Calculated properties

LaTi$_{2}$S$_{4}$I in P4/mmm; PBE; N(E) within ~0.2 eV of E$_{F}$: 0.623 states/eV per atom; G$_{VRH}$: 27.14 GPa; isotropic Young's modulus in the Voigt–Reuss–Hill (VRH) scheme: 70.07 GPa; stiffness matrix element C11: 135.6 GPa; stiffness matrix element C12: 63.76 GPa; stiffness matrix element C13: 20.19 GPa
intermetallic Ag$_{2}$Cu$_{3}$NiSn$_{2}$ in Amm2, -2% biaxial strain in the (001) plane; LAK; N(E) within ~0.2 eV of E$_{F}$: 0.352 states/eV per atom
Pb$_{2}$ZrVS$_{6}$ (lead zirconium vanadium sulfide) in P$\bar{3}$m1; SevenNet-l3i5 (machine-learned potential); lowest q = 0 optical phonon frequency ν$_{opt}$ (minus sign if imaginary): -101.0 cm^-1
TaAs in I41md, -1.5% biaxial strain in the (110) plane; PET-OMat-S (machine-learned potential); mean atomic volume: 17.2 Å³ per atom
AlB2-type ScB$_{2}$; PBE; N(E) within ~0.2 eV of E$_{F}$: 0.309 states/eV per atom; mean magnitude of the group velocity on the Fermi surface: 5.966 10⁵ m/s
intermetallic CuNi in P4/mmm; PBE; N(E) within ~0.2 eV of E$_{F}$: 0.912 states/eV per atom; spin polarization near the Fermi level: -58.60 %; largest atomic spin magnetic moment: 0.617 μ_B
GeO2 in C2221; PBEsol; computed E$_{gap}$: 3.25 eV; vs experimental value: GeO2 (rutile, P42/mnm): band gap = 4.68 eV
MoSSe, two-dimensional structure, +2% biaxial strain in its plane; PBE0@PBE; computed E$_{gap}$: 2.37 eV
BaMn$_{2}$As$_{2}$ (barium manganese arsenide) in I4/mmm; PBEsol (remark: not the ground state); mean atomic volume: 19.4 Å³ per atom
ScAl$_{7}$N$_{8}$ (scandium aluminum nitride) in Cm, +3% shear strain between [100] and [001]; LDA (remark: doubtful); directional harmonic mean hole mass ⟨1/m$_{h}$*⟩⁻¹: 0.808 m_e
intermetallic TaNbMo$_{2}$Al$_{12}$ in Pmmm, -3.6% uniaxial strain along [100], other dimensions held; revTPSS; N(E) within ~0.4 eV of E$_{F}$: 0.349 states/eV per atom
Na$_{2}$Cu$_{2}$WO$_{6}$ (sodium copper tungsten oxide) in C2/m; PBEsol (remark: doubtful); directional harmonic mean hole mass ⟨1/m$_{h}$*⟩⁻¹: 4.297 m_e
AgHgBiS$_{3}$ (silver mercury bismuth sulfide) in Cc; PET-OMAD-S (machine-learned potential) (remark: without LO-TO splitting); top zone-centre optical mode: 316 cm^-1
delafossite AgAlO2 in R-3m; PBEsol+U+D3; CBM effective mass: 0.49 m_e
SnSe (tin selenide) in P4/nmm; rev-vdW-DF2 (remark: without LO-TO splitting); top zone-centre optical mode: 126 cm^-1
Al$_{2}$B$_{2}$N$_{3}$As in Cm; r²SCAN (remark: doubtful: it includes the strain energy of another functional's geometry); ΔH$_{f}$: -0.56 eV atom⁻¹
HfTiO4 in Pc, +1.5% uniaxial strain along [001], other dimensions held; PBEsol (remark: doubtful); CBM effective mass: 2.70 m_e
CsAuAgCl$_{3}$ (cesium gold silver chloride) in Ama2; PET-MAD-S 1.6 (machine-learned potential); lowest q = 0 optical phonon frequency ν$_{opt}$ (minus sign if imaginary): -26.12 cm^-1
intermetallic TiPd$_{2}$Mg in P4/mmm; PBE; mean magnitude of the group velocity on the Fermi surface: 3.144 10⁵ m/s
In$_{2}$GaAlN$_{4}$ (indium gallium aluminum nitride) in Pm, -2% uniaxial strain along [001]; HSE06@PBE; computed minimum direct band gap: 1.669 eV
Cd$_{3}$Zn$_{2}$S$_{4}$Se in R3m; r²SCAN; CBM effective mass: 0.15 m_e
NaVMo$_{2}$O$_{8}$ (sodium vanadium molybdenum oxide) in C2/c; PBE+U; ΔH$_{f}$: -2.20 eV atom⁻¹
NbMoSSe$_{3}$ in P3m1, +1% biaxial strain in the (0001) plane; LDA; N(E) within ~0.2 eV of E$_{F}$: 0.459 states/eV per atom
Al3GaSb2As2 in Pmm2; SevenNet-l3i5 (machine-learned potential); lowest q = 0 optical phonon frequency ν$_{opt}$ (minus sign if imaginary): 53.79 cm^-1